[PBE+D3] ordered Ga0.5Al0.5N [P3m1, #156], germanium at the gallium position (site 2 of 3), dopant: Ge, 16.7%: theoretical energy separation between the highest filled and lowest empty states = 0.000 eV
[PBE+D3] ordered Ga0.25In0.75N [P3m1, #156]: theoretical energy separation between the highest filled and lowest empty states = 0.000 eV
[PBE] ordered In0.5Al0.5Sb [R3m, #160], neutral antimony antisite on the aluminum site, supercell size: 28 atoms: theoretical energy separation between the highest filled and lowest empty states = 0.125 eV
[HSE06@PBE] Cd3HgZn2Se6 [P3m1, #156]: theoretical energy separation between the highest filled and lowest empty states = 0.913 eV
[PBEsol] ScGe2NbO8 [I-4], neutral Nb-on-Ge antisite (site 1 of 2), 24-atom cell: theoretical energy separation between the highest filled and lowest empty states = 0.000 eV
[WC] half-Heusler YAuSn, neutral tin antisite on the gold site, supercell size: 24 atoms: theoretical energy separation between the highest filled and lowest empty states = 0.000 eV
[PBEsol+D3(BJ)] ordered InAs0.25P0.75 [P-43m, #215], nitrogen at the arsenic position, substitution level 1/4: theoretical energy separation between the highest filled and lowest empty states = 0.045 eV
[mBJ] normal spinel dizinc stannate [Fd-3m, #227]: theoretical energy separation between the highest filled and lowest empty states = 2.101 eV
[PBEsol] In2GaP2Sb [P3m1], Mg substituting for In (next to 3 P and 1 Sb), 25% Mg: theoretical energy separation between the highest filled and lowest empty states = 0.000 eV
[AM05+U] AlInGaPSb2 [P21, #4], silicon at the gallium position, substitution level 1/4: theoretical energy separation between the highest filled and lowest empty states = 0.000 eV
[r2SCANh] In3P2Sb [P3m1, #156], silicon at the antimony position, substitution level 1/4: theoretical energy separation between the highest filled and lowest empty states = 0.000 eV
[LDA (VWN)] ordered MoSe0.25Te1.75 [Pm, #6], aluminum at the molybdenum position (site 2 of 4), dopant: Al, 25%: theoretical energy separation between the highest filled and lowest empty states = 0.000 eV